| Crystal | Space group | Case | Method | Remark | Result |
|---|---|---|---|---|---|
| BH3 adsorbed on the Ru(10-11) surface | - | - | detailed balance with unit sticking on r2SCAN+rVV10//rev-vdW-DF2 | the same calculation in rev-vdW-DF2 missed its lab check on binding energies | log10 of the desorption rate constant in s⁻¹ at 200 °C -18.4; log10 of the desorption rate constant in s⁻¹ at 300 °C -12.3; log10 of the desorption rate constant in s⁻¹ at 400 °C -8.0 |
| amorphous SiO2 with 4.1 F per nm² | - | C atom (in C4H12HfO4; bonded to 3 H and O; C-O 1.40 Å; one of 3 alike) of reacted Hf(OMe)4 (split into C3H9HfO3 (on O) and CH3O (on Si)), coverage 0.69 per nm² | r2SCAN+rVV10 | one small patch, and a learned potential made the glass; the surface is metastable, as it has a lower form; other products may be lower | d_min(C–H) 1.09 angstrom; longest C-H bond distance 1.10 angstrom; vertical distance above the highest heavy atom of the adsorbate-free surface 1.8 angstrom |
| SiHCl3 adsorbed on bare C54-TiSi2(001) | - | coverage 0.64 per nm², reacted: split into SiHCl2 (on Si and Ti) and Cl (on Ti), 1 Si-Cl bond opened | r2SCAN+rVV10 | not checked against measurements; the thin slab distorts; the surface is metastable, as it has a lower form; other products may be lower | E_ads for reactive adsorption from the gas phase (negative if exothermic) -2.59 eV |
| *CH3CO + *O → *CH2CO + *OH on Mo(110) | - | - | harmonic transition-state theory on optB88-vdW//rev-vdW-DF2 | the same calculation in rev-vdW-DF2 missed its lab check on barriers | log10 of the site-normalized forward rate constant in s⁻¹ at unit coverages, 200 °C -2.3; log10 of the site-normalized forward rate constant in s⁻¹ at unit coverages, 300 °C 0.3; log10 of the site-normalized forward rate constant in s⁻¹ at unit coverages, 400 °C 2.0; log10(k_rev/s⁻¹) at 300 °C, per site at unit coverages 8.7 |
| reaction SiCl2F2(a) → SiClF2(a) + Cl(a) on IrSi(011), Si termination, b < a < c axis convention | - | - | r2SCAN+rVV10//rev-vdW-DF2 | not checked against measurements | reaction energy with each species adsorbed separately -1.87 eV |
| otherwise bare AlN(10-10) surface with adsorbed acetylacetone enol | - | molecular adsorption, coverage 1.08 nm⁻² | ωB97M-V//r2SCAN+rVV10 | not checked against measurements; at best metastable, as a reacted form is lower in r2SCAN+rVV10 | adsorption energy, defined as E(adsorbate/surface) − E(surface) − E(free adsorbate) -3.58 eV |
| gas-phase dissociative ionization e⁻ + GeEt3 → GeEt2⁺ + C2H5 + 2 e⁻ | - | - | PBE0-D3(BJ)//ωB97X-D3(BJ) | not checked against measurements | thermochemical threshold at 0 K 9.39 eV |
| gas-phase EI fragmentation Ta(SH)3 + e⁻ → [Ta(SH)2]⁺ (rearrangement ion) + SH + 2e⁻ | - | - | ωB97M-V//ωB97X-D3(BJ) | not checked against measurements; a ground state's spin is unsure; the neutral has a lower form | thermochemical threshold at 0 K 10.23 eV |
| SrTiO3 with the perovskite structure | - | R3c phase under (111) epitaxial strain to match SrRuO3 | GGA-PBEsol | not checked against measurements | wavenumber of the lowest-lying optic mode at the Brillouin-zone centre (20-atom cell, no LO–TO splitting) 32 1/cm; highest optical phonon frequency at q = 0 (20-atom cell, no non-analytical correction) 819 1/cm |
| the gas-phase dissociative ionization e⁻ + Ta(NtBu)(NEt2) → Ta(NEt2)⁺ (rearranged) + NtBu + 2 e⁻ | - | - | B2GP-PLYP-D3(BJ)//ωB97X-D3(BJ) | not checked against measurements; a ground state's spin is unsure | thermochemical threshold at 0 K 12.61 eV |
| the aqueous conversion of [Fe(C2H7NO)(H2O)5]³⁺ (octahedral, sextet, ligand bound by 1 alcohol O, protonated at amine N) to [Fe(C2H8NO)(OH)(H2O)4]³⁺ (octahedral, sextet, ligand bound by 1 alcohol OH, protonated at amine N and coordinated alcohol O) | - | balanced by liquid water; ligand, in any protonation state: ethanolamine | PBE0-D3(BJ)/SMD//B3LYP-D4 with no outer waters | not checked against measurements | standard Gibbs free energy change at 25 °C 4.0 kJ mol⁻¹ |
| N2 adsorbed on the Ir(111) surface | - | - | r2SCAN+rVV10//rev-vdW-DF2 | the same calculation in rev-vdW-DF2 missed its lab check on binding energies | Gibbs free energy change on adsorption (harmonic) at 200 °C and 10 Pa 0.36 eV; Gibbs free energy change on adsorption (harmonic) at 300 °C and 10 Pa 0.58 eV; Gibbs free energy change on adsorption (harmonic) at 400 °C and 10 Pa 0.80 eV |
| amorphous ternary oxide containing indium and gallium in a mole ratio of 1 to 1 | - | Ga atom (with a share of the trapped electrons; neighbours O at 1.87, 1.88 and 2.03 Å; nearest metal In at 2.68 Å; 3.89 Å from the defect) at interstitial H (charge -1; as a hydroxyl; nearest metals Ga at 2.4 Å, Ga at 2.5 Å, Ga at 2.5 Å, Ga at 2.8 Å and In at 2.9 Å) | HSE06 on r2SCAN geometries | such values missed their lab check; a learned potential made the glass; it may ionize in a larger cell; metals trap two of the electrons, and in HSE06 such forms are almost never as stable as charge +1; includes a lasting rearrangement of the glass; the sign means little, as η is near 1 | C_Q(⁷¹Ga) -25.1 MHz; EFG asymmetry parameter η 0.90 |
| reaction Al(CH3CH(CH3)O)(N(CH3)2)* → Al(N(CH3)2)* + CH3CH(CH3)O* on Al-terminated γ-TiAl(110) | - | - | rev-vdW-DF2 | - | Al-O bond length in the transition state (breaking bond) 2.90 angstrom; abs(ν_imag) at the TS, rigid slab 55 1/cm; net charge on the adsorbate at the saddle point (Bader partitioning) -1.42 e; ZPVE correction to the forward barrier height -0.05 eV |
| Si(110), with one H on each top Si atom, after replacing 2.4 H per nm² by Cl | - | 1.25 nm² cell | r2SCAN+rVV10 | - | mean QTAIM (Bader) atomic charge of added Cl bonded to 1 Si -0.77 e; average Cl–Si bond length of added Cl bonded to 1 Si 2.088 angstrom |
| elementary step SiH2Cl2* + * → SiHCl2* + H* on Mo5Si3(110) with Si termination | - | - | harmonic transition-state theory on r2SCAN+rVV10//rev-vdW-DF2 | the same calculation in rev-vdW-DF2 missed its lab check on barriers; the barrier may be too low, as DFT didn't follow the whole path; it probably has a faster way to split | log10 of the forward rate constant in s⁻¹ at 200 °C 12.4; log10 of the forward rate constant in s⁻¹ at 300 °C 12.4; log10 of the forward rate constant in s⁻¹ at 400 °C 12.4; log10(k_rev/s⁻¹) at 300 °C, per site at unit coverages 6.0; log10 of the reaction probability per incident gas molecule at 300 °C 0.0 |
| clean Si(001)-(2×1) surface with one Ga substituted just below the reaction site | - | reaction AsH3(g) → AsH2* + H* (dissociative adsorption) at the two atoms of one dimer (bare Si and bare Si), cell cross-section 2.36 nm² parallel to the surface | transition-state theory on r2SCAN+rVV10 | this method missed its lab check on barriers | log10 of the reaction rate per free site in s⁻¹ from the gas at 1 Torr and 600 °C 4.4; log10 of the reaction rate per free site in s⁻¹ from the gas at 1 Torr and 800 °C 4.1; log10 of the reaction rate per free site in s⁻¹ from the gas at 1 Torr and 1000 °C 3.9 |
| bare W(110) | - | MoCl5 adsorbed on a full inhibitor layer of 1,2-ethanedithiol (bound by ethanedithiol → C2H4* + 2 S* + H2; 2.0 per nm²), less one molecule per cell,, 1.48 nm² cell | transition-state theory on rev-vdW-DF2//r2SCAN+rVV10 | not checked against measurements; the inhibitors move aside, over an unknown barrier; with estimated vibrations | Arrhenius activation energy for molecular desorption (400 °C) 4.99 eV; common logarithm of k_des in s⁻¹ for the molecularly adsorbed species leaving intact at 250 °C -29.5; common logarithm of k_des in s⁻¹ for the molecularly adsorbed species leaving intact at 400 °C -18.7; common logarithm of k_des in s⁻¹ for the molecularly adsorbed species leaving intact at 550 °C -11.9 |
| gas-phase dissociation CF3C≡CH⁺ → CF2CCH + F⁺ | - | parent molecule: 3,3,3-trifluoropropyne | ωB97M-V//ωB97X-D3(BJ) | not checked against measurements | dissociation energy (T = 0 K) 10.75 eV |
| alpha-OSn | P4/nmm | nitrogen interstitial | DD-RSH-CAM | - | minimum N–Sn interatomic distance in charge state -1 1.97 angstrom |
| amorphous ternary oxide containing gallium and zinc in a mole ratio of 5 to 1 | - | Ga atom (neighbours O at 1.82, 1.88 and 1.90 Å; H at 1.55 Å; nearest metal Ga at 2.96 Å; 1.55 Å from the defect) at an O vacancy holding one H (charge 0; as H on metal; the missing O was bonded to 3 Ga; nearest metals Ga at 1.7 Å, Ga at 1.8 Å, Ga at 2.0 Å, Ga at 3.2 Å and Ga at 3.5 Å) | HSE06 on r2SCAN geometries | a learned potential made the glass; this form is never the stable one in HSE06 | Ns↑ − Ns↓ in the atom's PAW sphere 0.007 electrons; p-orbital spin population in the atom's PAW sphere 0.016 electrons; d contribution to the atomic spin moment inside the PAW sphere 0.008 electrons |
| acetic acid adsorbed on bare rutile TiO2(110) | - | coverage 0.87 per nm², reacted: split into C2H3O2 (on Ti) and H (on O), 1 O-H bond opened | HSE06-D3//r2SCAN+rVV10 | depends on the slab's thickness; other products may be lower | E_ads for reactive adsorption from the gas phase (negative if exothermic) -2.29 eV |
| iron–tin neutral-atom pair in isolation | - | head-on impact, CM-frame energies, lowest electronic state obtained | scalar-relativistic PBE0 | not checked against measurements | internuclear separation at closest approach for E = 1000 eV 0.613 angstrom; internuclear separation at closest approach for E = 3000 eV 0.4391 angstrom |
| elementary step *SiH3Cl → *SiH3 + *Cl on tetragonal-phase MoSi2(110) with mixed Mo/Si termination | - | - | rev-vdW-DF2 | this method missed its lab check; it probably has a faster way to split | reaction barrier measured from the adsorbed reactant 0.12 eV; energy of the activated complex relative to the reactant in the gas phase -1.49 eV |